Computed values

| Formula | Case | Theory | Remark | (+1/0) charge-state transition level above the valence-band edge of β-Ga$_{2}$O$_{3}$ [eV] |
|---|---|---|---|---|
| oxygen vacancy near the a-Al$_{2}$O$_{3}$/β-Ga$_{2}$O$_{3}$($\bar{2}$01) interface | at a depth of 3.4 Å in amorphous Al$_{2}$O$_{3}$ from interface 1, 3-fold coordinated by Al | HISS | one site in one model; a metastable level in HSE06; the same calculation in HSE06 missed its lab check | 4.41 |